DFT results

PBEsol on HSE06 geometries predicts that $\mathrm{Mn_{Ti}}$ in antiferrodistortive SrTiO$_3$ (charge -1, spin 2, about C1 symmetry, nucleus: Mn with 6 O at 1.92 to 2.10 Å, part of the defect and with the most spin) (remark: some of the distortion may be the host's own) has an atomic spin population (Voronoi partitioning) of 3.437 electrons.
TASK on r²SCAN geometries gives GaSb (space group F-43m) doped with 5.5×10²⁰ cm⁻³ S occupying 3.12% of the Sb sublattice (periodically arranged neutral impurities, cell dimensions from r2SCAN+rVV10 for the undoped crystal, no spin-orbit interaction) (remark: not checked against measurements) a doping-induced valence band edge shift (aligned at the host cores) of -0.089 eV, a remaining spectral weight at the top of the valence band of 95 % and a S contribution to the valence band maximum of 1.0 %.
harmonic transition-state theory on optB88-vdW//rev-vdW-DF2 gives the reaction RuCl2(CO)3* + Zn* → RuCl(CO)3* + ZnCl* on Ru(0001) (remark: the same calculation in rev-vdW-DF2 missed its lab check on barriers; a ligand is bound by another atom than usual; only an estimate, as no saddle converged) a base-10 logarithm of the per-site reverse rate constant in s⁻¹ at 300 °C and unit coverages of 7.4.
r²SCAN+rVV10//rev-vdW-DF2 predicts that the reaction Hf(NH2)(Cp)* + H* → Hf(NH2)* + CpH* on Hf/N-terminated HfN(100) (remark: this method puts whole depositions too far uphill) has a reaction energy with each species adsorbed separately of 1.87 eV.
RPBE on rescaled PBEsol geometries predicts that Co(3$\bar{1}$$\bar{2}$0) [No. 194] (miscut from (10$\bar{1}$0), no reconstruction, short first interlayer spacing on the terrace, lowest-energy step-edge termination (PBEsol), minimum coordination number 7 at Co) (remark: not checked against measurements) has an E$_{surf}$ of 2.18 J/m2. Measurements on Co (phase not stated) find a mean surface energy of 1.95 J/m² (at melting point).
PBEsol ΔSCF on HSE06 geometries predicts that an O atom (bonded to 2 Si at 1.61 to 1.75 Å with an angle of 127°; 2.6 Å from the defect's centre; 0.8 Å into the amorphous SiO2 from the interface at the Si face (0001) of 4H-SiC) at a C vacancy (charge -2; 1.3 Å into the 4H-SiC from the interface at the Si face (0001) of 4H-SiC) in a stack of SiO2 on the polar faces of 4H-SiC (remark: atoms' shifts narrowly missed their lab check; one small model of the interface) has a XPS binding-energy shift of O 1s from the same atom's defect-free value of -1.94 eV, an initial-state O 1s binding energy shift relative to the same atom in the defect-free structure of -1.61 eV and a final-state component of the O 1s CLS vs. the same atom in the defect-free cell of -0.33 eV.
HSE06 ΔSCF on r²SCAN+rVV10 geometries predicts that an O atom (in C3NiO3; bonded to C; one of 3 alike) of the adsorbed product of the step Ni(CO)4 → Ni(CO)3* + CO on hydroxyl-covered (0001) face of alpha-Al$_2$O$_3$ bearing 15.3 bridged OH groups per square nanometre (surface concentration Γ = 0.73 nm⁻²) (remark: its lab check passed, but had no case like this; the product may have lower forms; less sure, as electrons probably drifted into a level that the hole pulls down) has an O 1s core-level binding energy (CLBE, from the surface's pre-adsorption vacuum level, aligned to one measured peak) of 538.23 eV and an O 1s binding energy shift relative to the substrate peak of 4.08 eV.
DFT (r2SCAN) gives polar orthorhombic (Pca21) HfO2 with Y on 12.5% of the cation sites, Ge on 6.25% of the cation sites and compensating vacancies on 3.12% of the O sites (stress-free, one quasi-random Hf26Y4Ge2O62 cell) (remark: not checked against measurements) a B$_{VRH}$ of 190 GPa and a shear modulus (Voigt–Reuss–Hill average) of 88 GPa.
harmonic transition-state theory on rev-vdW-DF2 gives the reaction Ir(EtCp)(chd)* + O* → Ir(cyclo[CH2CHCHCHCHCH])(EtCp)* + OH* on Ir(111) (chd: 1,3-cyclohexadiene) (remark: this method missed its lab check on barriers; an adsorbate's ring lies on the surface, and has nearly left its metal) a base-10 logarithm of the per-site reverse rate constant in s⁻¹ at 300 °C and unit coverages of -17.0.
r²SCAN+rVV10 predicts that the band of the Ga-C stretch of CH3 bonded to Ga and Mo (one mode per cell) at the reacting site after the step GaMe3 → GaMe2* + Me* on clean Mo(110) (computational cell 1.1 nm² in area) (remark: such values missed their lab check in r2SCAN+rVV10; the product may have lower forms) has a harmonic frequency of 451 cm⁻¹ and a harmonic frequency ω of the deuterated analog (D for H) of 405 cm⁻¹.
DFT (r2SCAN) gives a Ga atom (bonded to 4 O; 3.25 Å from the defect) at an O vacancy holding one H (charge -1; as H on metal; the missing O was bonded to 2 In and 1 Ga; nearest metals In at 1.9 Å, In at 2.1 Å, Ga at 2.4 Å, Ga at 3.3 Å and Ga at 3.4 Å) in amorphous In-Ga-Zn oxide (In:Ga:Zn = 3:2:1) (remark: such values missed their lab check; a learned potential made the glass; it may ionize in a larger cell; metals trap two of the electrons, and in HSE06 such forms are almost never as stable as charge +1) a ⁷¹Ga QCC (C_Q) of -19.9 MHz and an electric-field-gradient (EFG) asymmetry η of 0.27.
DFT (r2SCAN) gives a defect pair of a Si vacancy and vanadium replacing Si in 4H-SiC [No. 186] (Si(h) and Si(k) sites, total magnetization 1 μ_B (q = -2) and 0 μ_B (q = -3)) (remark: the spin is unsure; may be a broken-symmetry spin state; such energies were too low in their lab check) a vertical photoionization energy for electron emission from charge state -3 of 0.46 eV and a vertical PL energy, valence band hole captured by the defect at q = -3 of 2.14 eV.
LAK on r²SCAN geometries predicts that an In atom (bonded to 6 O; 3.72 Å from the defect) at an O vacancy (charge +2; the missing O was bonded to 4 In; nearest metals In at 2.3 Å, In at 2.5 Å, In at 2.5 Å, In at 3.1 Å and In at 3.6 Å) in amorphous oxide with a metal composition of In:Ga:Zn = 10:1:1 (remark: such values missed their lab check, which had only other elements; a learned potential made the glass; the sign means little, as η is near 1) has a C_Q(¹¹⁵In) of 288 MHz.
hybrid DFT (HSE06) gives La on Hf's site near the interface of monoclinic HfO2(001) on amorphous SiO2 (0.9 Å into monoclinic HfO$_2$ from interface 2, site bonded to 7 O) (remark: one site in one model; a metastable level; involves a charge at which the stack's own anions bond to each other; this method missed its lab check) a thermodynamic transition level ε(+1/0) referenced to the valence band maximum of monoclinic HfO$_2$ of 1.51 eV, a (+1/0) defect level below E$_C$ of monoclinic HfO$_2$ of 4.17 eV, a trap energy E$_T$ − E$_V$ for the +1/0 transition, with respect to the a-SiO$_2$ valence band of 2.12 eV and a trap depth below the conduction band of amorphous SiO$_2$, +1/0 transition of 5.35 eV.
DFT (r2SCAN) gives Si substituting for Mo at the coincidence interface of tetragonal MoSi2(110) with Si-terminated 3C-SiC(111) (in place of the most compressed Mo, antisite density 1 per 0.71 nm², commensurate at 4:9 surface cells, rotated through 0.1°, SiC lattice strained by -2% and -2.3%) (remark: not checked against measurements; an idealized interface, with no sites tried inside the SiC) a ΔE$_{seg}$ from a substitutional site in bulk MoSi$_2$ (negative = attractive) of -1.34 eV.
DFT-PBEsol predicts that the band of the bend of CH bonded to two C (mixed with the bend of CH bonded to two C and Cu; the 6th highest in wavenumber of 8 such; one mode per cell) at the reacting site after the step aniline → NHPh* + H* (aniline dissociates at a bond to H) on clean Cu(111) (computational cell 0.9 nm² in area) (remark: not checked against measurements; the product may have lower forms) has an I$_{IR}$ per cell (E ⊥ surface) of 0.7 km/mol.
rev-vdW-DF2 predicts that a 3-atom Ti cluster on monolayer MoS2 (lowest form found, unreacted with the surface) (remark: the same calculation in r2SCAN+rVV10 missed its lab check; the intact adatom is only metastable; rests on an intact structure that is metastable against reacting with the surface) has a binding energy per atom relative to isolated adatoms (positive = bound) of 1.26 eV and a detachment energy of one atom to an isolated adatom of 2.73 eV.
DFT (r2SCAN) gives an N vacancy with 2 H atoms added near the interface between Si$_3$N$_4$ and the polar faces of GaN (Ga-face GaN(0001)/Si$_3$N$_4$, interface no. 1, 1.4 Å on the GaN side) (remark: one site in one model; the passivant doesn't stay bonded at the defect; its depth differs with its charge; this method missed its lab check) a N–H bond length in charge state +3 of 1.027 Å, a nitrogen–hydrogen harmonic stretching wavenumber, charge state +3 of 3345 cm⁻¹, an anharmonic N-H stretch vibration wavenumber, q = +3 of 3181 cm⁻¹, a harmonic N–²H stretching frequency, charge state +3 of 2444 cm⁻¹ and an anharmonic N–D stretching-mode wavenumber (q = +3) of 2356 cm⁻¹.
r²SCAN+rVV10 predicts that one Ne atom in a-Al$_2$SiO$_5$ (most stable site in a single supercell, center 2.95 Å from the nearest unperturbed host atom, shortest guest–host distance d(Ne–O) = 2.98 Å) (remark: not checked against measurements; a learned potential made the glass; bonds of the glass change) has a solution energy E$_{sol}$ (gas-phase reference, negative = bound) of -0.15 eV and a solution-energy zero-point correction ΔE$_{ZPE}$ of 0.01 eV.
LAK on r²SCAN geometries predicts that an O atom (bonded to 2 Ga and 1 Zn; 3.92 Å from the defect) at interstitial H (charge -1; as a hydroxyl; nearest metals Ga at 2.4 Å, Ga at 2.4 Å, Ga at 2.7 Å, Zn at 2.8 Å and Ga at 3.1 Å) in amorphous oxide of Ga and Zn in the atomic ratio 2:1 (remark: such values missed their lab check; a learned potential made the glass; metals trap two of the electrons; includes a lasting rearrangement of the glass) has a ¹⁷O C_Q of 4.89 MHz.
rev-vdW-DF2 on r²SCAN+rVV10 geometries predicts that one Cr atom on free-standing monolayer 1H-MoS2 with two S vacancies, one in each face and as close as they can be, at 6% biaxial tension (remark: not checked against measurements; assumes that the spin changes freely; leaving the opening costs more) has a ΔE‡ for passage through the sheet, relative to the landing site of 1.19 eV.
DFT-PBEsol predicts that the band of the rock of NH2 bonded to Si (the 3rd highest in wavenumber of 3 such; one mode per cell) at the reacting site after the step N-HfCl(NH2)2* + NH3 → N-Hf(NH2)3* + HCl (earlier: HfCl4 binds at N-H and loses Cl as HCl, then NH3 replaces the grafted group's Cl with NH2, releasing HCl (twice)) on NH$_2$/NH-terminated β-Si$_3$N$_4$(0001) (6.0 NH$_2$ nm⁻², 6.0 NH nm⁻²) (computational cell 1.5 nm² in area) (remark: not checked against measurements; the product may have lower forms; less sure, as it couples to atoms that were held; rough, from few k-points) has an in-plane infrared intensity I$_x$ + I$_y$ per cell of 180 km/mol.
RPBE//rev-vdW-DF2 gives the reaction Cu(dmap)2* → Cu(CH3N(CH3)CH2CH(CH2)O)(dmap)* + H* on Al-terminated θ-CuAl2(001) precovered with 1.6 dmap per nm² (1.83 nm² cell, dmap: 1-dimethylamino-2-propoxide) (remark: the surface itself rearranges; the layer rearranges into a higher form than its reference, and a lower one may exist; it binds differently on the clean surface) a transition-state destabilization relative to the clean surface, both energies referenced to the gas (positive = less stable) of 2.01 eV.
DD-r²SCAN + one-dimensional multiphonon theory with HSE06 coupling gives the $\mathrm{Sb_{Si}}$-$\mathrm{C_{Si}}$ complex in diamond cubic Si [No. 227] (N↑ − N↓ equivalent to 1 μB at q = 0 and 0 μB at q = -1) (remark: such values missed their lab check badly, and real capture can be far faster) an electron-capture cross section of the 0 charge state at 300 K, direct multiphonon process of 1.1e-14 cm².